DFT results

compound & system & method & remark & result \\
\hline
hydroxylated MgO(111), with 13.1 bridging OH per nm² & band of the O-H stretch of hydrogen-bonded OH bonded to three Mg (2 modes per cell) at the reacting site after the step O-H* + MoO2Cl2 → O-MoO2Cl* + HCl, computational cell 0.9 nm² in area & rev-vdW-DF2 & the product may have lower forms & mean length of the stretching bonds 0.973 Å \\
amorphous indium gallium zinc oxide with an atomic ratio of In:Ga:Zn = 1:1:4 & Zn atom (bonded to 4 O; 2.87 Å from the defect) at interstitial H (charge -1; as a hydroxyl; nearest metals Zn at 2.2 Å, Zn at 2.3 Å, In at 2.5 Å, Zn at 2.7 Å and Zn at 2.9 Å) & r²SCAN & not checked against measurements; a learned potential made the glass; metals trap two of the electrons, and in HSE06 such forms are almost never as stable as charge +1; includes a lasting rearrangement of the glass; without the cell's charged background, about 0.2 eV higher per unit of positive charge; with the core hole its sign may differ & initial-state Zn 1s binding-energy shift (relative to its element's mean in the defect-free film) -0.07 eV; initial-state Zn 1s binding-energy shift (relative to the same atom without the defect) 0.14 eV \\
a free-standing (100) film of 6 cation layers cut from polar orthorhombic (Pca21) HfO2 & polar axis c, at +1.5% biaxial strain, bare & r²SCAN+rVV10 & not checked against measurements & in-plane stress along the cell's 5.09 Å edge (of the equally strained bulk crystal, positive if tensile) 6.83 GPa; in-plane stress perpendicular to the cell's 5.09 Å edge (of the equally strained bulk crystal, positive if tensile) 7.06 GPa; in-plane shear stress magnitude along the cell's 5.09 Å edge (of the equally strained bulk crystal) 0.01 GPa \\
Mo(PF$_3$)$_5$* → Mo(PF$_3$)$_4$* + PF$_3$* on Mo(110) & - & harmonic transition-state theory on r²SCAN+rVV10//rev-vdW-DF2 & the same calculation in rev-vdW-DF2 missed its lab check on barriers; only an estimate, as no saddle converged; a reactant or product has no intact minimum & log10 of the backward rate constant in s⁻¹ (300 °C, per site at unit coverages) 3.8 \\
amorphous InGaZnO$_4$ with a low mass density of 5.53 g cm⁻³ & In atom (neighbours O at 2.10, 2.11, 2.12, 2.12 and 2.30 Å; nearest metal Zn at 2.93 Å), defect-free quenched configuration #7 & LAK ΔSCF on r²SCAN geometries & not checked against measurements; a learned potential made the glass & core-level In 3d binding-energy shift (relative to its element's mean in the defect-free film) 0.31 eV \\
gas-phase ion-pair formation e⁻ + Zn(OMe)2 → Zn(OMe)⁻ + OCH3⁺ (rearranged) + e⁻ & - & r²SCAN-D4//ωB97X-D3(BJ) & not checked against measurements & thermochemical threshold energy at 0 K 9.14 eV \\
amorphous Al$_2$O$_3$ surface with an OH density of 7.2 nm⁻² & Mo(CO)6 adsorbed on a full inhibitor layer of bis(dimethylamino)dimethylsilane (bound by SiMe2(NMe2)2 + H* → SiC4H12N* + C2H7N; 1.8 per nm²), cell footprint 1.11 nm², gas pressure set to 10 Pa & transition-state theory on HSE06-D3(BJ)//r²SCAN+rVV10 & not checked against measurements; one patch of a glass that a learned potential made; the slab has a lower form; with estimated vibrations & log10 of the equilibrium fractional coverage by the intact molecule, ignoring reactions (250 °C) -7.7 \\
thermal ALD of NiSi on Ni/Si-terminated NiSi(111) from Ni(CO)4, then SiCl4, then H2 & doses: 10 Pa for 2 s then 100 Pa for 10 s then 100 Pa for 10 s, with 5 s purges & a mean-field microkinetic model on rev-vdW-DF2 (worse than guessing on published processes) & this model missed its lab check; growth from the precursor alone may be false; the model has no sink for the precursor's carbon, so any that stays limits growth; no growth of NiSi, with solid C favoured; that may be false, as this functional puts deposition too far uphill; not yet steady & net Ni growth per cycle (200 °C) 0.0072 atoms/nm²; net Si growth per cycle (200 °C) 0.00 atoms/nm² \\
amorphous In-Zn oxide (In:Zn = 1:1) & Zn atom (bonded to 4 O at 1.93 to 2.15 Å), defect-free, quenched sample 4 & LAK on r²SCAN geometries & such values missed their lab check; a learned potential made the glass & quadrupole coupling C_Q of ⁶⁷Zn 14.8 MHz \\
amorphous Si3N4 with 4.3 NH2 and 4.3 NH per nm² & reaction NH2* + phenol → OPh* + NH3, 1.16 nm² cell, gas at 10 Pa & transition-state theory on HSE06-D3(BJ)//r²SCAN+rVV10 & not checked against measurements; its edge-sharing tetrahedra may be unusually reactive; one patch of a glass that a learned potential made; the slab has a lower form; with estimated vibrations & Arrhenius activation energy of desorption of the gaseous product (250 °C) 0.48 eV; log10 of the rate constant of desorption of the gaseous product in s⁻¹ (250 °C) 11.6 \\
hexagonal La$_2$O$_3$(0001) hydroxylated to 10.0 OH groups/nm² & surface O atom (bonded to 2 La, and to Hf of the adsorbate; 0.2 Å below the adsorbate-free surface's top heavy atom; one of 2 alike) beside the adsorbed product of the step O-H* + O-Hf(NMe2)3* → (O)2Hf(NMe2)2* + HNMe2 (earlier: Hf(NMe2)4 binds at O-H and loses NMe2 as HNMe2), areal coverage of 0.83 per square nanometer & r²SCAN+rVV10 & one of several forms of this termination; the surface is metastable, as it has a lower form; the product may have lower forms & shortest bond length O-La 2.43 Å; longest bond length O-La 2.48 Å; bond length O-Hf (to the adsorbate) 1.96 Å \\
wurtzite AlN with La on 8.33% of the cation sites & (0001) film at 0% biaxial strain, one quasi-random Al44La4N48 cell, single domain & r²SCAN & not checked against measurements & elastic constant C11 336 GPa; elastic constant C12 134 GPa; elastic constant C13 106 GPa; elastic constant C33 336 GPa; elastic constant C44 98 GPa \\